{"compound": "gaseous Ru(N2)", "system": "name: (dinitrogen)ruthenium", "method": "ωB97X-D3(BJ)", "Ru-N distance (center to ligand) [Å]": 1.875}
{"compound": "gas-phase protolysis Ru(C2H5)Cp(CO)2 + N2H4 → Ru(NH2NH)(C2H5)(CO)2 + CpH", "method": "ωB97X-D3(BJ)", "Ru-N distance (new bond in the first product) [Å]": 2.00, "Ru-N Mayer bond order (new bond in the first product)": 1.11, "Hirshfeld charge on the Ru in the first product [e]": 0.35, "H-C distance (new bond in the second product) [Å]": 1.11, "H-C Mayer bond order (new bond in the second product)": 0.92}
{"compound": "the transition state of the gas-phase ligand exchange Ru(Me-amd)2(CO)2 + Si2H6 → RuH(Me-amd)(CO)2 + CH3NC(CH3)N(CH3)SiH2SiH3", "system": "singlet path, step 1 of 2; Me-amd: N,N'-dimethylacetamidinate", "method": "ωB97X-D3(BJ)", "Ru-N distance (bond that the reaction breaks) [Å]": 2.07, "Ru-N Mayer bond order (bond that the reaction breaks)": 0.67, "Si-H distance (bond that the reaction breaks) [Å]": 1.49, "Si-H Mayer bond order (bond that the reaction breaks)": 0.81, "Ru-H distance (bond that the reaction forms) [Å]": 2.20, "Ru-H Mayer bond order (bond that the reaction forms)": 0.10}